We ran r²SCAN linear response, Monte Carlo on CoPd2 (Immm) (transition: Curie) and found that its linear-response Curie temperature T_C is 881 K.